Calculated properties

Task: estimate the PET-OMAD-S (machine-learned potential) result for trigonal ZnCd2Se2Te [P3m1].
Answer: shear modulus (VRH average) 16.88 GPa, VRH-averaged elastic modulus E 45.54 GPa, C11 78.06 GPa, C12 38.67 GPa, C13 33.56 GPa and C33 83.84 GPa

Task: estimate the GFN1-xTB (tight binding) result for In3PAs2 [I-4m2].
Answer: shear modulus (VRH average) 16.88 GPa, VRH-averaged elastic modulus E 46.10 GPa, C11 84.17 GPa, C12 37.79 GPa, C13 49.67 GPa and C33 72.98 GPa

Task: estimate the PET-OMat-S (machine-learned potential) result for monoclinic Ti5MoC6 [C2/m].
Answer: shear modulus (VRH average) 179.1 GPa, VRH-averaged elastic modulus E 438.6 GPa, Hill-averaged Poisson ratio 0.225, polycrystalline longitudinal sound velocity 9.537 km/s, transverse acoustic velocity v_T in polycrystalline form 5.684 km/s and Debye characteristic temperature from elastic data 864.7 K

Task: estimate the SevenNet-0+D3(BJ) (machine-learned potential) result for monoclinic LuScAl2O6 [P2_1/c].
Answer: shear modulus (VRH average) 70.59 GPa and VRH-averaged elastic modulus E 183.2 GPa

Task: estimate the MACE-MPA-0 (machine-learned potential) result for MgAl2TiO6 [P4/mmm].
Answer: shear modulus (VRH average) 114.0 GPa, VRH-averaged elastic modulus E 285.4 GPa, C11 354.0 GPa, C12 102.7 GPa, C13 111.4 GPa and C33 367.5 GPa

Q: What does PET-OMat-S (machine-learned potential) give for PbGe15 [P3m1]?
A: The shear modulus (VRH average) is 33.21 GPa, the VRH-averaged elastic modulus E is 81.79 GPa, the C11 is 96.62 GPa, the C12 is 27.21 GPa, the C13 is 25.72 GPa and the C33 is 106.4 GPa.

Q: What does rigid-ion Morse (force field) give for Fe3AlO6 [R3]?
A: The shear modulus (VRH average) is 120.1 GPa, the VRH-averaged elastic modulus E is 309.0 GPa, the C11 is 415.6 GPa, the C12 is 169.1 GPa, the C13 is 157.0 GPa and the C33 is 375.2 GPa.

Task: estimate the MACE-MPA-0 (machine-learned potential) result for tetragonal BaSrO4 [I422].
Answer: shear modulus (VRH average) 23.23 GPa, VRH-averaged elastic modulus E 63.81 GPa, C11 108.1 GPa, C12 102.1 GPa, C13 33.76 GPa and C33 203.3 GPa

Task: estimate the PET-OMat-S (machine-learned potential) result for rhombohedral Y2ScInN4 [R3m].
Answer: shear modulus (VRH average) 93.96 GPa, VRH-averaged elastic modulus E 236.1 GPa, C11 310.8 GPa, C12 99.33 GPa, C13 81.54 GPa and C33 308.6 GPa

Task: estimate the PET-MAD-S 1.6 (machine-learned potential) result for trigonal TiMo3CN3 [P3m1].
Answer: shear modulus (VRH average) 156.8 GPa, VRH-averaged elastic modulus E 391.0 GPa, C11 429.9 GPa, C12 157.9 GPa, C13 155.8 GPa and C33 523.0 GPa

Task: estimate the PET-OMat-S (machine-learned potential) result for HfTi4C2N3 [Imm2].
Answer: shear modulus (VRH average) 174.0 GPa and VRH-averaged elastic modulus E 425.2 GPa

Q: What does PET-OMat-S (machine-learned potential) give for AuAgSn2 [Imm2]?
A: The shear modulus (VRH average) is 12.98 GPa and the VRH-averaged elastic modulus E is 36.48 GPa.

Task: estimate the SevenNet-l3i5 (machine-learned potential) result for tetragonal PdCoGeSi [P4mm] (remark: doubtful: it relaxed to a cell whose proportions differ from the given one's by over 8%).
Answer: shear modulus (VRH average) 31.56 GPa, VRH-averaged elastic modulus E 87.70 GPa, Hill-averaged Poisson ratio 0.389, polycrystalline longitudinal sound velocity 4.693 km/s, transverse acoustic velocity v_T in polycrystalline form 1.998 km/s and Debye characteristic temperature from elastic data 279.2 K

Q: What does rev-vdW-DF2 give for PbSnBr4 [R-3m]?
A: The shear modulus (VRH average) is 7.02 GPa, the VRH-averaged elastic modulus E is 18.32 GPa, the C11 is 29.25 GPa, the C12 is 12.18 GPa and the C13 is 11.11 GPa.

Task: estimate the PET-OMat-S (machine-learned potential) result for orthorhombic Cu3Ni3In2Sb2 [Pmm2].
Answer: shear modulus (VRH average) 31.48 GPa, VRH-averaged elastic modulus E 85.51 GPa, Hill-averaged Poisson ratio 0.358, polycrystalline longitudinal sound velocity 4.121 km/s, transverse acoustic velocity v_T in polycrystalline form 1.937 km/s and Debye characteristic temperature from elastic data 254.3 K

Q: What does PET-OMat-S (machine-learned potential) give for rhombohedral Hf2Nb3N5 [R-3m]?
A: The shear modulus (VRH average) is 98.23 GPa, the VRH-averaged elastic modulus E is 262.9 GPa, the C11 is 405.8 GPa, the C12 is 174.3 GPa, the C13 is 240.4 GPa and the C33 is 319.5 GPa.